1. F10 Fe1 Ga2 Mn1 in C2/m, monoclinic, -3% (001) biaxial strain: MACE-MPA-0 (machine-learned potential) strain energy 10.33 meV/atom, average in-plane stress (tensile positive) -4.200 GPa
2. ZrSiC2 in P63mc, -2% biaxial strain in the (0001) plane: PBEsol directionally averaged hole effective mass (harmonic mean) 0.603 m0, strain energy 11.53 meV/atom, average in-plane stress (tensile positive) -7.170 GPa
3. Fe1 Mn5 Sn2 in Amm2, orthorhombic, -2.4% (010) biaxial strain: PBE density of electronic states g(E) within roughly 0.2 eV on either side of the Fermi level 0.817 states/eV per atom, electron spin polarization in an energy window around EF 8.85 %, maximum local spin moment 1.727 μ_B, strain energy 14.06 meV/atom, average in-plane stress (tensile positive) -6.828 GPa
4. rubidium cadmium trifluoride in Pm-3m, cubic, at the lattice parameters of CsCdF3: LDA (VWN) calculated minimum vertical band gap 3.869 eV